When Lu<sub>2</sub>Ni<sub>2</sub>Te in P-6m2 is calculated with r²SCAN, the bulk elastic modulus is 88 GPa.

When In<sub>7</sub>Pt<sub>4</sub>Sn in P-43m is calculated with PBEsol, the bulk elastic modulus is 106 GPa.

We ran MACE-MPA-0 (machine-learned potential) on MgNZr<sub>3</sub> in Pmmm and found that its bulk elastic modulus is 93 GPa.

When AlHf<sub>3</sub>In<sub>2</sub> in P4/mmm is calculated with PBEsol, the bulk elastic modulus is 112 GPa.

When S<sub>3</sub>Te<sub>4</sub>Zn<sub>7</sub> in Imm2 is calculated with Stillinger-Weber (force field), the bulk elastic modulus is 86 GPa.

When aluminum vanadate in C2/m is calculated with PBEsol, the bulk elastic modulus is 159 GPa.

When O<sub>8</sub>Sr<sub>6</sub>Zr in Fm-3m is calculated with rigid-ion Morse (force field), the bulk elastic modulus is 71 GPa.

We ran PBEsol on W3Te in Pm-3n and found that its bulk elastic modulus is 247 GPa.

When AgMgTe<sub>2</sub> in Amm2 is calculated with PBEsol, the bulk elastic modulus is 35 GPa.

We ran PBEsol on Al<sub>4</sub>Ca<sub>3</sub>Sn<sub>2</sub> in P-62m and found that its bulk elastic modulus is 53 GPa.

We ran PET-OMat-S (machine-learned potential) on CoInNiSc in F-43m and found that its bulk elastic modulus is 115 GPa.

We ran PBEsol on Cs<sub>2</sub>I<sub>5</sub>Li<sub>3</sub> in C2/m and found that its bulk elastic modulus is 12 GPa.

We ran PET-OMAD-S (machine-learned potential) on Ca2Rh3As in R-3m and found that its bulk elastic modulus is 123 GPa.

We ran PET-OMat-S (machine-learned potential) on OsGaTl in I4mm and found that its bulk elastic modulus is 84 GPa.

When CaLa2Cd3 in P4/mmm is calculated with PBEsol, the bulk elastic modulus is 43 GPa.

When MoNi<sub>4</sub>Pd in F-43m is calculated with PET-OMat-S (machine-learned potential), the bulk elastic modulus is 216 GPa.

When CuPSe in Pnma is calculated with PBEsol, the bulk elastic modulus is 81 GPa.

When OSn<sub>2</sub>V<sub>6</sub> in P-3m1 is calculated with MACE-MPA-0 (machine-learned potential) (remark: doubtful: it relaxed to a cell whose proportions differ from the given one's by over 8%), the bulk elastic modulus is 113 GPa.

When AuZn<sub>5</sub> in P-62m is calculated with HSE06, the bulk elastic modulus is 95 GPa.

When MnMo<sub>2</sub>Ti in F-43m is calculated with HSE06, the bulk elastic modulus is 237 GPa.

When Cs2Al2SeS3 in Pm is calculated with PBEsol, the bulk elastic modulus is 15 GPa.

When NiTa<sub>2</sub>V<sub>3</sub> in R-3m is calculated with PBEsol, the bulk elastic modulus is 219 GPa.

We ran PBEsol on Br<sub>3</sub>Cs<sub>4</sub>I in Cmmm and found that its bulk elastic modulus is 12 GPa.

When osmium dioxide in Pa-3 is calculated with r²SCAN, the bulk elastic modulus is 342 GPa.